Computed values

a bilayer of H-WSTe (S-W-Te from the bottom) on H-WSTe (Te-W-S from the bottom) in AbA BaB stacking, sites lettered from the bottom, anions in capitals | optB86b-vdW (remark: not checked against measurements) | wavenumber of the rigid-layer shear mode 13.1 cm-1 | interlayer breathing mode frequency in the rigid-layer approximation 27.1 cm-1
an antiparallel bilayer of H-WTe2 in AbA CbC stacking, sites lettered from the bottom, anions in capitals | rev-vdW-DF2 (remark: not checked against measurements) | wavenumber of the rigid-layer shear mode 7.9 cm-1 | interlayer breathing mode frequency in the rigid-layer approximation 19.6 cm-1
a bilayer of H-MoSeTe (Se-Mo-Te from the bottom) on H-MoSeTe (Te-Mo-Se from the bottom) in AbA BaB stacking, sites lettered from the bottom, anions in capitals | rev-vdW-DF2 (remark: not checked against measurements) | wavenumber of the rigid-layer shear mode 15.6 cm-1 | interlayer breathing mode frequency in the rigid-layer approximation 29.5 cm-1